- WIrO₄(0 1 0) surface (Cmmm, #65), film thickness 13.4 Å: PBEsol electron work function 4.9 eV
- AuNiSn(0 0 1) surface (I4/mmm, #139), film thickness 18.8 Å: LDA electron work function 4.6 eV
- RuIr₅(0 1 0) surface (C2/m, #12), film thickness 12.1 Å: r2SCAN electron work function 4.9 eV
- Fe₂AsI (P4mm, #99), 2D sheet, 1 layer thick: PBE+D3(BJ) (remark: doubtful) electron work function 5.2 eV
- rhenium (Re) (P6₃/mmc, #194), (0001) surface plane, film thickness 4.5 Å: r2SCAN electron work function 4.8 eV [measured: Re (hcp, P63/mmc): work function 5.5 eV ((0001) face, highest reported value)]
- orthorhombic PdSn(0 1 0) surface, film thickness 7.8 Å: PBEsol electron work function 4.5 eV
- Mn₃Fe₄(0001) surface (R3̄m, #166), film thickness 5.6 Å: optB86b-vdW (remark: doubtful) electron work function 4.2 eV
- 4H-Ag (P63/mmc), (0001) surface, 7.1 Å film: MS2 electron work function 4.5 eV [measured: Ag (Fm-3m): work function 4.26 eV (pure bulk)]
- ZrTiSi4 (F222), (110) surface, 8.6 Å film: PBEsol electron work function 4.0 eV
- hafnium monosilicide (HfSi) (P6₃/mmc, #194), (101̄0) surface plane, film thickness 6.5 Å: PBE electron work function 4.5 eV
- WTe2, I substituting for Te in a sheet, 1 in 24: PBE (remark: doubtful) electron work function 3.5 eV
- beta-LiPb(1 1 0) surface, film thickness 9.9 Å: PBE electron work function 3.7 eV